Computed values

Task: estimate the HSE06 hybrid DFT result for a slab cut parallel to the (001) plane of Cu2 Y3 Zn4 (around 8 Å in thickness, indices relative to the ordered structure's axes, outermost Y exchanged for Lu).
Answer: work function φ 3.59 eV

Q: What does DFT-LDA give for Li2 N2 Ti1 (11-20) (P-3m1) (4.6-Å-thick slab) (remark: doubtful: it includes the strain energy of another functional's geometry)?
A: The surface energy per unit area is 2.28 J/m².

Task: estimate the DFT (PBEsol) result for a neutral vacant copper site (Vac<sub>Cu</sub>) (next to 4 Cu, 4 Mg and 4 Pd) in Cu3 Mg2 Pd3 (Pmmm) (32-atom simulation cell).
Answer: mean density of states in a window of roughly ±0.4 eV centred on E<sub>F</sub> 0.282 states/eV per atom

Q: What does r2SCAN meta-GGA give for Ca8 Mg2 Rh1 (001) (C2/m) (6.7-Å-thick slab)?
A: The mean distance to the closest neighbouring atom is 3.075 Å, the geometric slab thickness excluding atomic radii is 4.991 Å and the shortest interatomic distance is 2.781 Å.

Q: What does GW (G0W0 from r2SCAN) give for a 2D sheet of ordered InSe<sub>0.75</sub>S<sub>0.25</sub> (Pm) (layer number N = 1)?
A: The calculated E<sub>g</sub> (direct) is 3.300 eV.

Q: What does HSE06 hybrid DFT give for Cd3Zn2TeSe4 (Cm)?
A: The Debye temperature from elastic constants is 209.7 K.

Task: estimate the HSE06 hybrid DFT result for a neutral N vacancy (next to 6 Zr) in YZr3N4 (Pm-3m) (32-atom cell, from the pure elements) (remark: doubtful: it includes the strain energy of another functional's geometry).
Answer: ΔE<sub>f</sub> 3.33 eV

Q: What does DFT (PBEsol) give for Ir1 P1 Zr2 (P2<sub>1</sub>/m)?
A: The formation energy is -1.12 eV atom⁻¹.

Task: estimate the DFT (PBEsol) result for ordered CdS<sub>0.2</sub>Se<sub>0.4</sub>Te<sub>0.4</sub> (010) (Cm) (6.6-Å-thick slab).
Answer: electron affinity (EA) 3.99 eV

Task: estimate the r2SCAN meta-GGA result for a neutral C interstitial in MnHfAs2 (P-3m1) (32-atom cell, from the pure elements).
Answer: ΔE<sub>f</sub> 2.30 eV

Task: estimate the HSE06 hybrid DFT result for a substitutional antimony impurity at the tellurium site (Sb<sub>Te</sub>) (4-fold site) in Al1 Cs1 Te2 (C2) (sublattice concentration 1/16) (remark: doubtful).
Answer: calculated largest gap near E<sub>F</sub> 1.341 eV

Task: estimate the SevenNet-l3i5 (machine-learned potential) result for gallium orthoniobate (GaNbO<sub>4</sub>) (I4<sub>1</sub>md) (remark: without LO-TO splitting).
Answer: top zone-centre optical mode 798 cm^-1

Task: estimate the HSE06 hybrid DFT result for a substitutional molybdenum impurity at the iron site (Mo<sub>Fe</sub>) in Fe2 Ge3 Mn3 (P6<sub>3</sub>/mcm) (sublattice concentration 1/8).
Answer: mean density of states in a window of roughly ±0.4 eV centred on E<sub>F</sub> 0.330 states/eV per atom, spin polarisation near the Fermi level -7.57 %, M<sub>tot</sub> per cell 63.64 μ_B and highest spin moment of any atom 4.005 μ_B

Task: estimate the DFT (PBEsol) result for Cs1 Na1 Po1 (100) (P4/nmm) (5.4-Å-thick slab).
Answer: calculated band gap 1.48 eV

Q: What does DFT-LDA give for Ge1 Ti2 (10-10) (P-62m) (6.0-Å-thick slab)?
A: The mean density of states in a window of roughly ±0.2 eV centred on E<sub>F</sub> is 1.770 states/eV per atom.

Q: What does DFT (PBEsol) give for a substitutional bismuth impurity at the phosphorus site (Bi<sub>P</sub>) in B1 Ga1 P2 (P-4m2) (sublattice concentration 1/16)?
A: The energy of substitution is 2.34 eV.

Task: estimate the r2SCAN+rVV10 result for a substitutional nitrogen impurity at the oxygen site (N<sub>O</sub>) (2-fold site) in Bi1 Hf2 Na1 O6 (R3) (sublattice concentration 1/18).
Answer: calculated largest gap near E<sub>F</sub> 2.301 eV and calculated energy gap between occupied and unoccupied states 0.641 eV

Q: What does AM05 give for Bi substituting for Pb (site 2 of 2) in LiIrPb2O6 (R3) (1 in 8)?
A: The mean density of states in a window of roughly ±0.4 eV centred on E<sub>F</sub> is 0.381 states/eV per atom.

Q: What does WC give for a slab cut parallel to the (110) plane of Ga1 Sc2 Zn1 (approximately 9 Å thick)?
A: The mean density of states in a window of roughly ±0.2 eV centred on E<sub>F</sub> is 0.916 states/eV per atom.

Task: estimate the HSEsol result for Cd1 Cs1 Li1 O2 (010) (P-1) (11.2-Å-thick slab).
Answer: calculated E<sub>g</sub> (direct) 2.570 eV

Q: What does PET-OMAD-S (machine-learned potential) give for Cu1 In1 Se4 Sn1 (Imma)?
A: The formation energy is -0.37 eV atom⁻¹.

Task: estimate the DFT (PBEsol) result for a neutral vanadium self-interstitial in Hf1 O8 Sr1 V2 (P-3m1) (36-atom simulation cell).
Answer: M<sub>tot</sub> per cell 5 μ_B and highest spin moment of any atom 1.824 μ_B

Q: What does rev-vdW-DF2 give for a 2D sheet of Fe1 Ta1 Te3 (P2<sub>1</sub>/m) (2 layers thick)?
A: The mean density of states in a window of roughly ±0.2 eV centred on E<sub>F</sub> is 0.436 states/eV per atom and the highest spin moment of any atom is 2.017 μ_B.

Task: estimate the r2SCAN meta-GGA result for Ni4 O5 Zn1 (100) (C2/m) (4.3-Å-thick slab) (remark: not the ground state; doubtful).
Answer: work function φ 6.62 eV

Task: estimate the HISS result for a slab cut parallel to the (001) plane of Ag1 Cu8 Pt3 (roughly 13 Å in thickness, a {111} face of the cubic parent, outermost copper substituted with nickel) (remark: doubtful).
Answer: highest spin moment of any atom 0.982 μ_B

Q: What does r2SCAN meta-GGA give for Ba1 Co1 O8 Te2 (100) (C2/m) (4.2-Å-thick slab)?
A: The electron affinity (EA) is 6.18 eV.

Task: estimate the SCAN result for a neutral N vacancy (next to 1 Al and 3 Nb) in Nb3AlC2N2 (P3m1) (32-atom cell, from the pure elements) (remark: doubtful: it includes the strain energy of another functional's geometry).
Answer: ΔE<sub>f</sub> 2.45 eV

Q: What does HSE06 hybrid DFT give for a substitutional barium impurity at the cesium site (Ba<sub>Cs</sub>) in Cs2 S2 Zn1 (Ibam) (sublattice concentration 1/12) (remark: doubtful: the run may have ended in a false, metastable or unconverged electronic or spin state)?
A: The calculated largest gap near E<sub>F</sub> is 3.474 eV, the M<sub>tot</sub> per cell is 0.000 μ_B and the highest spin moment of any atom is 0.000 μ_B.

Task: estimate the DFT (PBEsol) result for V substituting for Zn in ZnCd3Se4 (P-43m) (1 in 4).
Answer: M<sub>tot</sub> per cell 2.927 μ_B and highest spin moment of any atom 2.293 μ_B

Task: estimate the r2SCAN meta-GGA result for a slab cut parallel to the (100) plane of Pd2 Sn1 Ti1 (t<sub>film</sub> ≈ 8 Å, surface ∥ parent {110}_tet, Ni replacing the outermost Pd) (remark: doubtful).
Answer: work function φ 4.14 eV

Task: estimate the LDA (VWN) result for W2Pd3Pt3 (C222).
Answer: mean density of states in a window of roughly ±0.4 eV centred on E<sub>F</sub> 0.624 states/eV per atom

Task: estimate the DFT (PBEsol) result for Ag6 Al2 Ga4 S3 Se9 (P1).
Answer: hole effective mass m<sub>h</sub>* harmonically averaged over directions 0.258 m0 and energy of mixing ΔE<sub>mix</sub> (reference states: Ag<sub>3</sub>Ga<sub>2</sub>AlSe<sub>6</sub> and Ag<sub>3</sub>Ga<sub>2</sub>AlS<sub>6</sub>, both in space group I-4) 2.462 meV/atom